First-principles data

monoclinic YIn2SnSe4 in P2/m, bismuth at the tin position, sublattice concentration 1/4; DFT-HSE06; density of states within about 0.4 eV of the Fermi level: 0.183 states/eV per atom
cubic TiMoCoAl in F-43m, iron at the molybdenum position, sublattice concentration 1/8; DFT-r2SCAN; density of states within about 0.4 eV of the Fermi level: 0.631 states/eV per atom; spin polarisation near the Fermi level: 1.82 %; net spin moment of the cell: 31 μB; largest spin moment on one atom: 2.744 μB
orthorhombic RbAuSe in Cmcm, (100) face, t_film = 13.5 Å; DFT (LDA); ionization energy: 4.57 eV
monoclinic Ga5AlN6 in Pm, neutral gallium vacancy (site 1 of 5), supercell of 24 atoms; DFT-HSE06 (remark: doubtful); calculated widest gap near the Fermi level: 0.964 eV
TiGa2 in I41/amd, (001) surface, 18.1 Å film; DFT-HSE06 (remark: doubtful: it includes the strain energy of another functional's geometry); surface energy: 1.37 J/m2
CsAgBr2 in P4/nmm, (001) surface, 10.1 Å film; DFT-r2SCAN; electron affinity: 2.79 eV
TaS2 in R-3m, Br substituting for S (site 2 of 2), 1 in 16; SCAN+rVV10 (remark: doubtful: it includes the strain energy of another functional's geometry); substitution energy: 0.13 eV
tetragonal ordered CoIn0.2Al0.8 in P4/mmm; MACE-MPA-0 (machine-learned potential); volume: 12.3 Å³/atom
tetragonal ZnAl in P4/mmm, magnesium at the zinc position, sublattice concentration 1/16; DFT-r2SCAN; substitution energy: 0.02 eV
monoclinic Pt2Pd2Ni5 in C2/m, (100) face, t_film = 15.6 Å; N12; work function: 4.43 eV
tetragonal Cu2ZnI4 in I-42m, neutral copper interstitial, relative to the pure elements, supercell of 35 atoms; r²SCAN+D3(BJ)-ATM; defect formation energy: 2.21 eV
rhombohedral ordered In0.2Ga0.8P in R3m; PET-OMat-S (machine-learned potential); elastic constant C44: 39.21 GPa; Poisson's ratio (Hill average): 0.245; Vickers hardness (empirical estimate): 6.613 GPa; longitudinal speed of sound in a polycrystal: 5.589 km/s; transverse speed of sound in a polycrystal: 3.249 km/s; elastic Debye temperature: 383.3 K
orthorhombic SrSnZnSb2 in Cmc21; DFT-r2SCAN; density of states within about 0.4 eV of the Fermi level: 0.128 states/eV per atom
triclinic GaPO2S2 in P1, tellurium at the sulfur position (site 1 of 2), sublattice concentration 1/12; DFT-PBEsol (remark: doubtful: the cell isn't fully relaxed); substitution energy: 1.13 eV
ZnIr2Sn2 in P-3m1; r²SCAN+rVV10; volume: 17.9 Å³/atom
rhombohedral ordered Sn0.2Ge0.8S0.4Te0.6 in R3m; DFT-r2SCAN; hole mass (harmonic mean over directions): 0.396 m_e
Zn4S3Te in Amm2, P substituting for Te, 1 in 4; DFT-r2SCAN; lattice constant a: 3.839 Å; lattice constant b: 7.854 Å; lattice constant c: 11.21 Å; mean distance from the doped site to its 4 nearest neighbours: 2.291 Å; change in volume per atom: -2.687 %
L21 CeCu2In; DFT-r2SCAN; net moment: 0.11 μB/atom
hexagonal MgS in P63mc, arsenic at the sulfur position (site 2 of 3), sublattice concentration 1/24; DFT-r2SCAN; net spin moment of the cell: 1 μB; largest spin moment on one atom: 0.343 μB
orthorhombic Na2PtS2 in Immm, (010) face, t_film = 9.9 Å; DFT-PBEsol (remark: doubtful); work function: 4.67 eV
tetragonal Fr2SnI4 in I4/mmm, (100) face, t_film = 6.1 Å; DFT-r2SCAN; electron affinity: 2.91 eV
tetragonal Sc2HfCu in P4/mmm, (110) face, t_film = 8.9 Å; DFT-r2SCAN; mean distance to the nearest neighbour: 2.726 Å; distance between the film's outermost nuclei: 6.654 Å; shortest distance between two atoms: 2.640 Å
MgZn2O3 in P-3m1, (11-20) surface, 9.0 Å film; AM05; ionization energy: 4.55 eV
SmBi2O4Cl in P4/mmm, S substituting for Cl, 1 in 4; DFT-r2SCAN (remark: doubtful: the cell isn't fully relaxed); substitution energy: 2.80 eV
Pb3S2Se in C2/c, (010) surface, 6.3 Å film; DFT-r2SCAN; work function: 4.37 eV
monoclinic Co2AgCu2Al5 in Cm, neutral copper interstitial, relative to the pure elements, supercell of 30 atoms; TM (remark: doubtful: it includes the strain energy of another functional's geometry); defect formation energy: -0.30 eV
orthorhombic ordered PdNiSn0.25Ge0.75 in Fmm2; DFT-HSE06; energy of formation: -0.52 eV/atom
hexagonal HfPdZn4 in P6/mmm; DFT-HSE06; density of states within about 0.4 eV of the Fermi level: 0.256 states/eV per atom
NbW3Mo2C3 in P3m1, neutral Mo vacancy (site 1 of 2), 36-atom cell; rev-vdW-DF2; density of states within about 0.4 eV of the Fermi level: 0.461 states/eV per atom
NaGaGeO4 in I-4, Sn substituting for Ga, 1 in 5; DFT-PBEsol (remark: doubtful: the moment doesn't fit the electron count, so bands are partly filled on this k-mesh); net spin moment of the cell: 0.630 μB; largest spin moment on one atom: 0.074 μB
monoclinic MgSbSe2Br in C2/m, (110) face, t_film = 11.3 Å; LAK; electron affinity: 3.96 eV
Cs2AsF5 in I4mm, (100) surface, 13.2 Å film; DFT-PBEsol; surface energy: 0.16 J/m2